Experimentally, YAl2 (Fd-3m) at ambient pressure has a band gap of 0 eV (a metal, no gap). cubic Laves phase YAl2 (0.5 GPa) was studied in WC, where its calculated band gap equals 0.00 eV.
GaAlAs2 (P3m1) was studied in GFN1-xTB (tight binding), where its volume equals 22.8 Å³ per atom.
HgBa2Ca2Cu3O8 (P4/mmm) (biaxially strained by +1% in the (001) plane, cell otherwise fixed) was studied in GGA-PBE, where its mean distance to the nearest neighbour equals 2.148 Å, its shortest distance from Hg to its first shell of neighbours equals 2.014 Å and its longest distance from Hg to its first shell of neighbours equals 2.014 Å.
CaTiB4C4 (P4/m) was studied in PET-OMat-S (machine-learned potential), where its bulk modulus equals 162 GPa.